Q: What does r²SCAN+rVV10 give for the B_Te defect (3-fold site) in In3Te4 (space group R-3m, #166) (sublattice concentration 1/16)?
A: The ΔE_sub is 3.59 eV.

Q: What does r2SCAN give for In substituting for Au in Ta4AuC3 (space group P63/mmc) (16.7% In)?
A: The DOS within ~0.4 eV of E_F is 0.353 states/eV per atom.